{"formula": "the reaction CF3CHO* → CF3CO* + H* on Ir(111) precovered with 3.9 N per nm²", "case": "1.03 nm² cell", "xc": "r2SCAN+rVV10//rev-vdW-DF2", "remark": "the same calculation in rev-vdW-DF2 missed its lab check on clean surfaces' barriers", "energy barrier for the surface reaction from the adsorbed initial state [eV]": 0.12, "reverse reaction barrier with respect to separately adsorbed products [eV]": 0.67}